{"formula": "monoclinic zirconium dioxide", "sg": "P21/c", "case": "Ge–Nb defect pair (Ge_Zr–Nb_Zr), charge -2, spin 1/2, about C1 symmetry, nucleus: O with 3 Zr at 2.12 to 2.31 Å, 1 Nb at 2.18 Å and 1 O at 2.42 Å, 2.18 Å from the atom with the most spin", "xc": "PBEsol on HSE06 geometries", "¹⁷O Fermi contact term [MHz]": 0.86, "¹⁷O dipolar hyperfine coupling T (A∥ = a_iso + 2T) [MHz]": -3.60, "CQ(¹⁷O) [MHz]": -1.35, "Voronoi spin population of the atom [electrons]": 0.035}
{"formula": "baddeleyite-type hafnia", "case": "Sn–Ta defect pair (Sn_Hf–Ta_Hf), charge 0, spin 1/2, about C1 symmetry, nucleus: O with 3 Hf at 2.14 to 2.21 Å and 1 Sn at 2.21 Å, 2.21 Å from the atom with the most spin", "xc": "DD-PBE0 on HSE06 geometries", "remark": "this charge is never the stable one", "¹⁷O Fermi contact term [MHz]": -83.2, "¹⁷O dipolar hyperfine coupling T (A∥ = a_iso + 2T) [MHz]": -10.7, "CQ(¹⁷O) [MHz]": -1.45, "Voronoi spin population of the atom [electrons]": 0.077}
{"formula": "α-aluminum oxide", "sg": "R-3c", "case": "substitutional Bi on the Al site, charge +1, spin 1/2, about C3 symmetry, nucleus: O with 4 Al at 1.83 to 2.00 Å, 4.2 Å from the atom with the most spin, mean of 3 alike", "xc": "r2SCAN on HSE06 geometries", "remark": "in a test radical the isotropic part was over 25% off the all-electron value", "¹⁷O Fermi contact term [MHz]": -6.46, "¹⁷O dipolar hyperfine coupling T (A∥ = a_iso + 2T) [MHz]": -2.29}
{"formula": "low quartz (silica)", "case": "Hf–Cu defect pair (Hf_Si–Cu_i), charge +2, spin 1/2, about C1 symmetry, nucleus: O with 2 Si at 1.62 to 1.65 Å, 2.61 Å from the atom with the most spin", "xc": "DD-PBE0 on HSE06 geometries", "¹⁷O Fermi contact term [MHz]": -7.43, "¹⁷O dipolar hyperfine coupling T (A∥ = a_iso + 2T) [MHz]": -1.78, "CQ(¹⁷O) [MHz]": -5.01, "Voronoi spin population of the atom [electrons]": 0.007}